First-principles data

When HfAu₄ intermetallic [Fmmm] is calculated with SOGGA, the density of states within about 0.4 eV of the Fermi level is 0.389 states/eV per atom. When Hg substituting for Al in Au₇Al₃ intermetallic [P6₃mc] (substituted fraction x = 1/12) is calculated with HSEsol, the density of states within about 0.4 eV of the Fermi level is 0.227 states/eV per atom. We ran AM05 on the strontium copper germanide Sr₃Cu₂Ge₃ [Cmcm] and found that its density of states within about 0.4 eV of the Fermi level is 0.498 states/eV per atom. We ran HSE12 on the hafnium titanium nitride Hf₂Ti₃N₄ [P3̄m1] and found that its density of states within about 0.4 eV of the Fermi level is 0.289 states/eV per atom. When Ti₃Ir₂NiAl₃ intermetallic [P6̄2m] is calculated with optB88-vdW, the density of states within about 0.4 eV of the Fermi level is 0.481 states/eV per atom. When neutral interstitial Sc in scandium iridium oxide Sc₃IrO₇ [C222₁] (supercell size: 44 atoms) is calculated with r2SCAN (remark: not the ground state; doubtful: the average over energy may be far from the value at the Fermi level itself, and can even change the other way), the density of states within about 0.4 eV of the Fermi level is 0.143 states/eV per atom and the spin polarisation near the Fermi level is -87.82 %. We ran HSEsol on Ca4PdAg [P4/mcc] and found that its density of states within about 0.4 eV of the Fermi level is 0.559 states/eV per atom. When a neutral Si antisite on the Pt site in niobium platinum silicide Nb₂PtSi₂ [P4/mbm] (supercell size: 30 atoms) is calculated with optB86b-vdW, the density of states within about 0.4 eV of the Fermi level is 0.559 states/eV per atom. We ran HSE06 on a neutral Ti vacancy in Ti₄RhBi₂ intermetallic [C2/c] (supercell size: 28 atoms) (remark: doubtful: the average over energy may be far from the value at the Fermi level itself, and can even change the other way) and found that its density of states within about 0.4 eV of the Fermi level is 0.596 states/eV per atom. When Pt14BiSi20 [Pm] (middle pair) is calculated with PBEsol, the density of states within about 0.4 eV of the Fermi level is 0.318 states/eV per atom. When Mn substituting for Co in CoAl5 [I4/mcm] (1 in 4) is calculated with HSE06, the density of states within about 0.4 eV of the Fermi level is 0.289 states/eV per atom, the spin polarisation near the Fermi level is -14.93 %, the net spin moment of the cell is 2.312 μB and the largest spin moment on one atom is 2.679 μB. We ran optB88-vdW on Ta9AsTe17 [Cm] and found that its density of states within about 0.4 eV of the Fermi level is 0.409 states/eV per atom. When Sb substituting for Ge in strontium cadmium germanide SrCd₂Ge₂ [I4/mmm] (substituted fraction x = 1/10) is calculated with r²SCAN-L, the density of states within about 0.4 eV of the Fermi level is 0.363 states/eV per atom. We ran r²SCAN+SOC on a neutral Mo vacancy (site 1 of 2) in niobium tungsten molybdenum carbide NbW₃Mo₂C₃ [P3m1] (supercell size: 36 atoms) and found that its density of states within about 0.4 eV of the Fermi level is 0.438 states/eV per atom. We ran HSE06 on neutral interstitial Al in CoPt₂Al₄ intermetallic [R3̄m] (supercell size: 28 atoms) and found that its density of states within about 0.4 eV of the Fermi level is 0.241 states/eV per atom, its spin polarisation near the Fermi level is 7.51 %, its net spin moment of the cell is 4.355 μB and its largest spin moment on one atom is 1.609 μB. When Al substituting for Ni in lanthanum nickel antimonide LaNiSb₂ [P4/nmm] (dopant: Al, 12.5%) is calculated with TM, the density of states within about 0.4 eV of the Fermi level is 0.559 states/eV per atom.